When ε-TiH2 [I4/mmm] is calculated with LDA (VWN) (remark: doubtful: it includes the strain energy of another functional's geometry), the energy difference ΔE with respect to the fluorite structure is -2.27 meV/atom.